DFT results

Calculations on LiTa2N3 (space group Immm) with r2SCAN yield a ρ of 11.42 g/cm3, an energy above the lowest-energy combination of other phases of 45 meV/atom, a cohesive energy (E<sub>coh</sub>) of 6.61 eV per atom and a density of states at the Fermi level of 0.26 per eV per atom.

With r2SCAN, we obtain for Ga1 H2 K2 Zn1 (space group R3m, rhombohedral) a ρ of 2.74 g/cm3, an energy above the lowest-energy combination of other phases of 111 meV/atom, a cohesive energy (E<sub>coh</sub>) of 1.94 eV per atom and a density of states at the Fermi level of 0.27 per eV per atom.

Calculations on F4 Ga1 Na1 (space group Cmc2<sub>1</sub>, orthorhombic) with r2SCAN yield a ρ of 3.68 g/cm3 and a cohesive energy (E<sub>coh</sub>) of 4.21 eV per atom.

Calculations on Bi1 Li1 O8 W2 (space group C2, monoclinic) with PBEsol yield a ρ of 7.72 g/cm3.

Calculations on cubic CsLiMoO<sub>4</sub> with r2SCAN yield a ρ of 3.34 g/cm3, an energy above the lowest-energy combination of other phases of 7 meV/atom and a cohesive energy (E<sub>coh</sub>) of 5.07 eV per atom.

With r²SCAN+rVV10, we obtain for Ca1 Mg1 P4 Si2 (space group I-4, tetragonal) a ρ of 2.42 g/cm3, an energy above the lowest-energy combination of other phases of 65 meV/atom and a cohesive energy (E<sub>coh</sub>) of 4.09 eV per atom.

With r2SCAN, we obtain for Cd1 Ge1 Li2 O4 (space group I-4, tetragonal) a ρ of 4.60 g/cm3, an energy above the lowest-energy combination of other phases of 43 meV/atom and a cohesive energy (E<sub>coh</sub>) of 4.33 eV per atom.

With r2SCAN, we obtain for Be2 Pd1 (space group I4/mmm, tetragonal) a ρ of 6.66 g/cm3, an energy above the lowest-energy combination of other phases of 94 meV/atom and a density of states at the Fermi level of 0.31 per eV per atom.

With r2SCAN, we obtain for Ba2CaTeO6 (space group Fm-3m) a ρ of 6.01 g/cm3 and a cohesive energy (E<sub>coh</sub>) of 5.18 eV per atom. In the lab, Ba2CaTeO6 (Fm-3m) shows a density of 6.04 g/cm³ (perovskite-type, X-ray density).

With r2SCAN, we obtain for LaPd3B2 (space group P6/mmm) a ρ of 9.16 g/cm3, an energy above the lowest-energy combination of other phases of 303 meV/atom, a cohesive energy (E<sub>coh</sub>) of 5.14 eV per atom and a density of states at the Fermi level of 0.70 per eV per atom.

Calculations on F1 I1 O2 (space group P2<sub>1</sub>2<sub>1</sub>2<sub>1</sub>, orthorhombic) with r²SCAN+rVV10 yield a ρ of 5.21 g/cm3, an energy above the lowest-energy combination of other phases of -24 meV/atom and a cohesive energy (E<sub>coh</sub>) of 2.76 eV per atom.

Calculations on As1 Ir1 Te1 (space group P2<sub>1</sub>3, cubic) with r2SCAN yield a ρ of 10.98 g/cm3, an energy above the lowest-energy combination of other phases of -52 meV/atom and a cohesive energy (E<sub>coh</sub>) of 4.59 eV per atom. Measurements on As1 Ir1 Te1 (pyrite type, Pa-3) find a density of 11.19 g/cm³ (298 K, X-ray density).